DFT results

| crystal | space group | case | functional | remark | formation energy [eV atom⁻¹] | experiment |
|---|---|---|---|---|---|---|
| Zn3SnSe4 | I-42m, tetragonal | - | DFT-LDA | - | -0.4 | - |
| Sr2AgSbO6 | I4/m | - | DFT-LDA | - | -2.1 | - |
| TaRh2 | I41/amd, tetragonal | - | HSE06 hybrid DFT | doubtful: it includes the strain energy of another functional's geometry | -0.8 | - |
| Ge3Si2C | Cm, monoclinic | - | HSE06 hybrid DFT | doubtful: it includes the strain energy of another functional's geometry | 0.3 | - |
| Sr2Zn3O5 | Immm, orthorhombic | - | DFT-LDA | doubtful: it includes the strain energy of another functional's geometry | -2.3 | - |
| Ti5In | Amm2, orthorhombic | - | MACE-MPA-0 (machine-learned potential) | - | 0.0 | - |
| Zn2AlGa3Se8 | R-3m, rhombohedral | - | r2SCAN meta-GGA | - | -0.7 | - |
| RbKCd2As2 | P-3m1, trigonal | - | MACE-MPA-0 (machine-learned potential) | - | -0.4 | - |
| VRh | P2/m, monoclinic | - | r2SCAN meta-GGA | - | -0.4 | - |
| SrAg4 | I4/mmm, tetragonal | - | HSE06 hybrid DFT | doubtful: it includes the strain energy of another functional's geometry | -0.1 | - |
| Ta4W3Ir | Pmmm | - | PET-MAD-S 1.6 (machine-learned potential) | - | -0.2 | - |
| La3Pt3InGaSn | Pm, monoclinic | - | HSE06 hybrid DFT | - | -1.2 | - |
| TaNO | C2/m | - | DFT-LDA | - | -2.4 | - |
| Ir2Co4Pt | Imm2, orthorhombic | - | PET-OMat-S (machine-learned potential) | - | 0.0 | - |
| TiMo3Ga2C2 | P3m1, trigonal | - | HSE06 hybrid DFT | doubtful: it includes the strain energy of another functional's geometry | -0.4 | - |
| K2V2H3FCl4 | Fmmm, orthorhombic | - | DFT (PBEsol) | - | -1.1 | - |
| V2CdBr6 | C2/m, monoclinic | - | r2SCAN+D3(BJ)-ATM | not the ground state | -1.4 | - |
| Pt5Cu3 | R-3m | - | DFT-LDA | - | -0.1 | - |
| Ru5Ir4 | I4/mmm | - | r2SCAN meta-GGA | - | 0.0 | - |
| Ba3TaTi2O9 | P-3m1 | - | r2SCAN meta-GGA | - | -3.4 | - |
| HfZrW4 | F-43m, cubic | - | DFT-LDA | - | -0.1 | - |
| AgGaS2 | Pna21 | - | rev-vdW-DF2 | doubtful: it includes the strain energy of another functional's geometry | -0.6 | AgGaS2 (I-42d): formation enthalpy -302.8 kJ/mol (298 K, EMF) |
| Au2HgSiSTe3 | Cm, monoclinic | - | optPBE-vdW | - | -0.1 | - |
| B7N5P2 | R3m, rhombohedral | - | MS-PBEl | doubtful: it includes the strain energy of another functional's geometry | -0.5 | - |
| TaW5Mo6 | Immm, orthorhombic | - | HSE06 hybrid DFT | doubtful: it includes the strain energy of another functional's geometry | -0.1 | - |
| BiSb3Te3S3 | Pm | - | MS0 | doubtful: it includes the strain energy of another functional's geometry | -0.1 | - |
| NbTi2Mo2S10 | Cm, monoclinic | atomically thin sheet, 1 layer | r2SCAN+D3(BJ) | - | -1.1 | - |
| Ti3MoCo2Si3 | Amm2 | - | BEEF-vdW | - | -0.7 | - |
| Ni6TiSi2Ge2 | Amm2, orthorhombic | - | r2SCAN-L | doubtful: it includes the strain energy of another functional's geometry | -0.4 | - |
| Ga3PtAg12 | Im-3m | - | r2SCAN meta-GGA | - | 0.0 | - |
| Sr3Mg2 | P4/mmm, tetragonal | - | HSE06 hybrid DFT | doubtful: it includes the strain energy of another functional's geometry | 0.0 | - |
| ZrNi6Si6 | P6/mmm | - | DFT (PBEsol) | - | -0.7 | - |